First-principles data

triclinic P4S10 (P-1) / r2SCAN+D4 / net spin moment: 0.00 Bohr magnetons per atom
monoclinic BiO(NO3) (P21/m) / optB86b-vdW / net spin moment: 0.00 Bohr magnetons per atom